Calculated properties

Within TASK, C_i near the SiO2/4H-SiC(0001) and (000-1) interfaces (structure model 3) (d = 1.3 Å into a-SiO2, interface 1 (4H-SiC Si face, (0001)), 1O+1Si bonded at charge +2, 1O+2Si bonded at charge -2) (remark: one site in one model; includes a wider rearrangement of the stack; the same calculation in HSE06 missed its lab check) is found to have a defect level (+1/0) above EV of 4H-SiC of 0.14 eV.